Simulation summary

At the one-shot HSE06 on r²SCAN+rVV10 orbitals and geometries level, a free-standing (001) film of 7 cation layers cut from polar orthorhombic (Pca21) HfO2 (polar axis c, bare, faces named by its polarization as cut) (remark: not checked against measurements; the film left that phase as it relaxed, and what it became depends on the search) shows a slab energy in excess of the bulk crystal divided by the total area of both surfaces of 1.449 J/m^2 and a total energy relative to the bulk m-phase (P21/c) of 410.3 meV per cation.
At the LDA on r²SCAN+rVV10 geometries level, a polar o-phase (Pca21) Hf<sub>0.5</sub>Zr<sub>0.5</sub>O<sub>2</sub> (011) film with 6 layers of metal ions and vacuum on both sides (polar axis c, Hf and Zr in alternate planes, bare) (remark: not checked against measurements; includes the effect of the field from its faces' net charge; it may have no barrier to the lower form; only metastable) shows a slab energy in excess of the bulk crystal divided by the total area of both surfaces of 2.001 J/m^2 and a total energy relative to the bulk m-phase (P21/c) of 823.6 meV per cation.
According to PBEsol on r²SCAN+rVV10 geometries, a polar o-phase (Pca21) ZrO<sub>2</sub> (011) film with 5 layers of metal ions and vacuum on both sides (polar axis c, bare) (remark: not checked against measurements; includes the effect of the field from its faces' net charge; it may have no barrier to the lower form; only metastable) has a slab energy in excess of the bulk crystal divided by the total area of both surfaces of 1.602 J/m^2 and a total energy relative to the bulk m-phase (P21/c) of 809.0 meV per cation.